DFT results

We ran DFT (PBEsol) on BaCd2Pd [Cmcm] and found that its calculated band-gap energy is 0.00 eV.
We ran r2SCAN meta-GGA on Ga2Al6P6BiSb [Cm] (at 1 GPa) and found that its calculated band-gap energy is 0.00 eV.
We ran revTPSS on PbMn2Cl6 [P-31m] and found that its calculated band-gap energy is 2.32 eV.
When CdSbO2F [P2_1/m] (+2% uniaxial strain along [010]) is calculated with MS-B86bl, the calculated band-gap energy is 2.34 eV.
When SrMg2NiF8 [P2/m] (spins parallel) is calculated with M05, the calculated band-gap energy is 6.52 eV.
When Sb4S3 [R-3m] (-2% biaxial strain in the (0001) plane) is calculated with DFT-LDA, the calculated band-gap energy is 0.00 eV.
We ran DFT (PBEsol) on Sc5TiZn6 [Immm] and found that its calculated band-gap energy is 0.00 eV.
We ran TM on Pb4Sn2S3Se3 [Cm] (remark: doubtful: the gap is so narrow that the bands may be crossed or inverted) and found that its calculated band-gap energy is 0.13 eV.